HfSiO$_{4}$ glass, reaction Si-O + NH3 → Si-NH2 + H-O of one molecule with one Si-O bond, at a typical Si–O–Si linkage of 133°, breaking bond 1.62 Å, target Si bonded to 4 O, leaving O to 2 Si | r2SCAN on r2SCAN+rVV10 geometries (remark: barely checked against measurements; a learned potential made the glass; other bonds change too; probably about 0.2 eV too low, to judge by coupled cluster on molecules; the search is unsure in glasses with a metal; a higher saddle may lie on the way; the search may have missed a lower form) | saddle-point energy (isolated molecule + pristine glass taken as zero): 1.07 eV